Computed values

crystal, symmetry, system, functional, result
Hg3Zn5Se8, "Pm, #6", -, MACE-MPA-0 (machine-learned potential), formation energy -0.51 eV/atom
CdHgSe2 (11-20), "P3m1, #156", 6.5 Å thin film, GGA-PBEsol, electron affinity 4.31 eV
Ti3AlC, Pm-3m, "Si substituting for Al, 1 in 8", GGA-PBEsol, lattice constant a 4.134 Å; mean distance from the doped site to its 12 nearest neighbours 2.877 Å; change in volume per atom -0.551 %
VGeO4 (100), "Cmmm, #65", 12.7 Å thin film, GGA-PBEsol, theoretical band gap 0.00 eV
TiNbO4, -, "(100) film, t_film ≈ 13 Å, surface ∥ parent {110}_tet", r²SCAN, work function 4.74 eV
CuAu-ordered Ga2AsSb, P-4m2, "Sn substituting for Sb, under +2.4% of biaxial strain in the (001) plane, 12.5% Sn", GGA-PBEsol, theoretical gap between filled and empty levels 0.000 eV
CdHgS2, "Pmn2_1, #31", -, GGA-PBEsol, volume 25.1 Å³/atom
Cu3Au-type ScPt3, -, "neutral point defect V_Sc, Pt-rich environment, 32 atoms per supercell", MACE-MPA-0 (machine-learned potential), formation energy 0.62 eV
RuAl2, "P4/mmm, #123", "neutral point defect V_Ru, periodic cell with 24 atoms", GGA-PBEsol, density of states within about 0.4 eV of the Fermi level 0.376 states/eV per atom
IrO2, P42/mnm, "(100) surface, 6.8 Å film", SevenNet-l3i5 (machine-learned potential), surface energy 1.76 J/m2
RhSb3, Im-3, "(110) surface, 16.3 Å film", DFT-LDA, theoretical band gap 0.00 eV
LiC, "Immm, #71", "point defect N_C, 1 out of 16", r²SCAN, net spin moment of the cell 0.926 μB; largest spin moment on one atom 0.136 μB